Calculated properties

Compound & Space group & Theory & Result \\
\hline
NpAs (neptunium monoarsenide) & Pm-3m & PBE & formation energy -0.6 eV/atom \\
Co3NSb & Fd-3m & PBEsol & formation energy -0.2 eV/atom \\
vacancy-ordered double perovskite dipotassium hexachloropalladate & - & HSEsol & magnetic moment 0.0 μB/atom \\
Cs4Fe2O3Te2 & P-3m1 & r2SCAN+rVV10 & magnetic moment 0.0 μB/atom \\